Computed values

r2SCAN+rVV10 predicts that a top Zr atom (originally bonded to 6 O) carrying 3 CH3COO (the surface has 3 H on its O atoms) on bare m-ZrO2(-111) surface (1.33 nm² supercell) (remark: a state may be metastable) has an atomic charge of Zr from Bader analysis of 2.72 e, a net Bader charge of all ligands of -2.25 e, an outward relaxation of the Zr atom of 0.10 Å, a d_min(Zr–surface) of 2.08 Å and a remaining back-bond count of the Zr atom to the surface of 5.